Crystal & Symmetry & Theory & Remark & Minimum pair distance r_min around Pb sites [angstrom] \\
\hline
PZT 50/50 & R3m, #160 & PBE & doubtful & 2.472 \\